{"formula": "V8GaC4", "sg": "C2/m", "case": "(31-1) surface", "xc": "r2SCAN", "work function [eV]": 4.08}
{"formula": "Cu4VO4", "sg": "P-1, #2", "xc": "r²SCAN+U", "volume [Å³/atom]": 10.8}
{"formula": "hexagonal-diamond Ge", "xc": "G0W0@HSE06 with spin-orbit coupling", "inversion energy by G0W0 (negative if inverted) [eV]": 0.48, "margin of the class by G0W0 [eV]": 0.48}
{"formula": "Cs3(AsF6)F", "sg": "P4/mbm, #127", "xc": "r²SCAN+rVV10", "density [g/cm³]": 4.63, "energy above competing phases [meV/atom]": 64, "cohesive energy [eV/atom]": 3.77}
{"formula": "Zn3CoTe5", "sg": "Pm, #6", "xc": "r²SCAN+rVV10", "remark": "the magnetic order is undecided", "largest atomic moment [μB]": 0.60, "magnetisation [T]": 0.01, "size of the spin polarisation at Fermi level [%]": 8, "lead of parallel spins over the best other order [meV per magnetic atom]": 1}
{"formula": "Ti6Co2AuC6", "sg": "Cmme, #67", "xc": "r2SCAN", "volume [Å³/atom]": 10.9}
{"formula": "CuZrO3", "sg": "P21/c", "xc": "r2SCAN", "formation energy [eV/atom]": -2.44}
{"formula": "Mn2Fe3Ge", "sg": "P63/mmc, #194", "xc": "r2SCAN", "density [g/cm³]": 7.32, "energy above competing phases [meV/atom]": 77, "cohesive energy [eV/atom]": 4.08, "states at Fermi level [per eV per atom]": 0.51}
{"formula": "Li2CdSnGe", "sg": "Imma, #74", "xc": "r2SCAN", "density [g/cm³]": 5.15, "energy above competing phases [meV/atom]": 46, "cohesive energy [eV/atom]": 2.51, "states at Fermi level [per eV per atom]": 0.13}
{"formula": "La2V2Ge3", "sg": "Cmcm, #63", "xc": "r2SCAN", "magnetic moment [μB/atom]": 0.00}
{"formula": "Fe3Al", "sg": "Fm-3m", "case": "(311) surface", "xc": "r2SCAN", "work function [eV]": 3.96}
{"formula": "Rh2Si2Se", "sg": "P-4m2, #115", "case": "ISPIN = 1", "xc": "r²SCAN+rVV10", "density [g/cm³]": 6.44, "cohesive energy [eV/atom]": 5.33, "states at Fermi level [per eV per atom]": 0.275}